- (101)-oriented α-cristobalite SiO2 with a single-silanol surface concentration of 4.9 × 10¹⁴ cm⁻², Ga atom (in Cl3GaHHfO2; bonded to 2 O, and to 2 O of the surface) of the adsorbed product of the step Ga-O-H* + HfCl4 → Ga-O-HfCl3* + HCl (earlier: GaMe3 binds at O-H and loses Me as CH4, then H2O replaces the grafted group's Me with OH, releasing CH4 (twice)), adsorbate coverage of 0.61 per nm²: r2SCAN ΔSCF on r2SCAN+rVV10 geometries (remark: not checked against measurements; the product may have lower forms) XPS shift ΔE_B of Ga 2p3/2 relative to Ga with 3 C neighbours in trimethylgallium vapour 0.83 eV, initial-state part of the Ga 2p3/2 shift (relative to Ga bonded to 3 C in gaseous GaMe3) 0.92 eV, final-state (screening) part of the Ga 2p3/2 shift (relative to Ga bonded to 3 C in gaseous GaMe3) -0.09 eV
- GaInO4Zn in #10, (Sn_{In}–V_{In}) defect complex, Ga and Zn ordered in rows, charge -1, spin 1/2, on the In site with 6 O at a mean 2.19 Å and the In site with 6 O at a mean 2.19 Å, about C1 symmetry, nucleus: Ga with 5 O at 1.87 to 2.16 Å, 4.8 Å from the atom with the most spin: DD-PBE0 on HSE06 geometries (remark: the isotropic part lacks core polarization) ⁶⁹Ga isotropic hyperfine coupling -3.04 MHz, axial hyperfine coupling constant b of ⁶⁹Ga (with A∥ = a + 2b) 0.21 MHz
- bare Ru(0001) surface, surface Ru atom (bonded to 9 Ru, and to Cl of the adsorbate; level with the adsorbate-free surface's top heavy atom; one of 3 alike) beside reacted SiMe3Cl (split into C3H9Si (on Ru) and Cl (on Ru)), adsorbate coverage of 0.99 per nm²: r2SCAN+rVV10 (remark: other products may be lower) min. Ru-Ru bond distance 2.57 Å, largest bond length d(Ru–Ru) 2.76 Å, surface–adsorbate Ru–Cl bond length 2.49 Å
- clean (0001) face of Al2O3 in the alpha phase, surface Al atom (bonded to 3 O, and to Br of the adsorbate; 0.4 Å above the adsorbate-free surface's top heavy atom; one of 3 alike) beside reacted SiBr4 (split into Br3Si (on Al and O) and Br (on Al)), adsorbate coverage of 0.73 per nm²: HSE06 ΔSCF on r2SCAN+rVV10 geometries (remark: its lab check passed, but had no case like this; its calibration, in a metal, may not carry over; other products may be lower) Al 2p3/2 core ionization energy (relative to the vacuum level of the surface with no adsorbate, calibrated using one experimental peak) 79.15 eV
- unsupported (010) nanosheet comprising 6 cationic layers of m-HfO2 (P21/c), 2 O replaced by 2 F apiece on each surface per 26 Å² cell: r2SCAN+rVV10 (remark: not checked against measurements; the k-mesh can miss a band edge) E_vac − E_CBM(bulk) averaged over both faces 4.54 eV